r2SCAN+rVV10 run on (010)-oriented β-Ga₂O₃ with a hydroxylated surface (terminal OH: 5.8 × 10¹⁴ cm⁻², bridging OH: 5.8 × 10¹⁴ cm⁻²), S atom (in CH3O3S; bonded to 3 O and C; accepting an H bond from O) of the adsorbed product of the step OH* + MeSO3H → O3SMe* + H2O, surface concentration Γ = 0.73 nm⁻² (remark: the product may have lower forms) finished: shortest S–O bond = 1.45 angstrom, largest bond length d(S–O) = 1.51 angstrom, d_S-C = 1.76 angstrom, H···acceptor distance of the hydrogen bond accepted from O = 2.47 angstrom, z − z(top heavy atom of the adsorbate-free surface) = 0.8 angstrom